CaPd5Sn (P4/mmm) by r2SCAN => bulk modulus B0 117 GPa